r2SCAN+D3(BJ) predicts that monoclinic Mo₃WS₆Se₂ (#6) (uniaxial [010] strain of +0.5%) has a hole conductivity effective mass (directional harmonic mean) of 0.748 m_e, an energy difference ΔE with respect to the unstrained lattice of 0.265 meV atom⁻¹ and a uniaxial tensile stress (negative in compression) of 1.034 GPa.
PET-MAD-S 1.6+D3(BJ) (machine-learned potential) predicts that WMoSSe3 (P3m1) (-2.25% biaxial strain in the (0001) plane) has a volume per atom of 19.2 Å3/atom.
PBE gives CdZrCSe (P3m1) (-2% uniaxial strain along [0001]) a lattice parameter a of 4.038 Å, a lattice constant c of 6.459 Å, a mass per unit volume of 5.363 g/cm^3, an avg. NN distance rNN of 2.228 Å, a minimum distance from Cd to its nearest neighbors of 2.352 Å and a longest Cd–X distance (X = first-shell neighbor) of 2.352 Å.
r2SCAN+rVV10 gives β-dichromium nitride an electronic density of states near the Fermi level (within about 0.2 eV) of 0.972 states/eV per atom.
WC gives tetragonal Na₂HCl (#127) an electron effective mass of 0.45 m_e.
PBEsol gives PtNiGeSi (Pmn21) (+1.5% uniaxial strain along [010]) an electronic density of states near the Fermi level (within about 0.2 eV) of 0.297 states/eV per atom, an energy difference ΔE with respect to the unstrained lattice of 0.853 meV atom⁻¹ and a uniaxial tensile stress (negative in compression) of 1.535 GPa.
PBE gives monoclinic SnSiO₄ (#5) (uniaxial [001] strain of -1%) a calculated electronic band gap of 2.90 eV.
MACE-MPA-0 (machine-learned potential) gives cubic HgLi₆Cl₈ (#225) a bulk modulus K of 33 GPa.
SevenNet-0 (machine-learned potential) gives rhombohedral ZrHfC₂ (#166) (biaxial ε∥ = -1.2%, (0001) plane) a volume per atom of 12.7 Å3/atom.
EAM (force field) gives orthorhombic PtCoFe₂ (#25) (biaxial ε∥ = -0.8%, (001) plane) (remark: doubtful: it relaxed to a cell whose proportions differ from the given one's by over 8%) a volume per atom of 11.6 Å3/atom.
PBEsol predicts that B2 FeCo (#221) (uniaxial [111] strain of +2%) has an electronic density of states near the Fermi level (within about 0.2 eV) of 0.753 states/eV per atom, a Fermi-surface average of vF of 3.698 10⁵ m/s, a spin polarisation of the electronic states near the Fermi level of -59.28 %, a highest spin magnetic moment among all atomic sites of 2.726 Bohr magnetons, an energy difference ΔE with respect to the unstrained lattice of 4.428 meV atom⁻¹ and a uniaxial tensile stress (negative in compression) of 6.580 GPa. As measured, unstrained FeCo (ordered CsCl type, Pm-3m) has an ordered moment of 3.05 μB (for Fe, approximate).
PBEsol gives rhombohedral Cd₆As₃Bi (#166) a mass per unit volume of 7.128 g/cm^3, an avg. NN distance rNN of 2.746 Å, a lattice parameter a of 9.672 Å, a lattice constant c of 9.560 Å and a mean distance between the bismuth site and the 6 closest atoms of 3.071 Å.
PW91 predicts that hexagonal Ge₃Si₃N₈ (#174) (-3% biaxial (0001) strain at constant perpendicular cell length) has a calculated smallest valence-to-conduction band gap at the same k-point of 3.729 eV.
PBEsol gives c-boron arsenide (shear strain of +1.12% between the [001] and [110] directions) a static relative permittivity of 10.0.
PBEsol predicts that alpha-Ga4GeO8 (C2/m) (+2% biaxial strain in the (010) plane, other dimensions held) has an electron effective mass of 0.24 m_e.
PBEsol predicts that orthorhombic HfZr₃O₈ (#25) (uniaxial [100] strain of +0.75%) has an energy difference ΔE with respect to the unstrained lattice of 0.415 meV atom⁻¹ and a uniaxial tensile stress (negative in compression) of 1.772 GPa.